Simulation summary

## Ga4AlP5 (R3m), +0.8% biaxial strain in the (0001) plane
GGA-PBEsol results
mean electron effective mass: 0.38 electron masses

## HgZn6S7 (R3m)
r²SCAN results
volume: 20.4 Å³ per atom

## HfSe3 (P2_1/m), -1.5% axial strain in the [010] direction
mBEEF results
theoretical band gap: 0.57 eV
lab value: unstrained HfSe3 (ZrSe3 type, P21/m): optical gap 1.02 eV (diffuse reflectance spectroscopy)

## Bi3O (P6_3/mcm)
SevenNet-0 (machine-learned potential) results
volume: 24.0 Å³ per atom

## AlCu2BSe4 (I-4)
OFR2 results
hole mass (harmonic mean over directions): 0.441 m_e

## Pd2Pt3Fe2 (C2/m), FM configuration
GGA-PBEsol results
largest spin moment on one atom: 3.014 μB
density of states within about 0.4 eV of the Fermi level: 1.015 states/eV per atom
spin polarisation near the Fermi level: -23.87 %

## NaCdI3 (R-3), -2% biaxial strain in the (0001) plane
PET-OMat-S (machine-learned potential) results
energy relative to the unstrained cell: 3.034 meV/atom
mean in-plane stress, positive in tension: -0.593 GPa

## thortveitite (Sc2Si2O7), under an applied pressure of 10 GPa
evGW0@r2SCAN results
theoretical band gap: 8.14 eV